rutile GeO₂ / rVV10 (remark: doubtful: it includes the strain energy of another functional's geometry) / relative energy vs. the C2221 polymorph: -158.2 meV/atom
anatase-type SnO₂ / r²SCAN / relative energy vs. the C2221 polymorph: -404.2 meV/atom